DFT results

Crystal	Case	Functional	Remark	E_em for hole capture at q = 0 (vertical, if radiative) [eV]
β-Ga2O3	hydrogen–carbon complex (H_{i}–C_{O}), on the O site with 3 Ga neighbours at a mean 1.91 Å, net spin 0 μB at charge +1 and 1 μB at charge 0, in a metastable form at charge +1	HISS	a lower electronic state was found; one charge is never the lowest (negative U); the host also self-traps holes; such values missed their lab check	0.52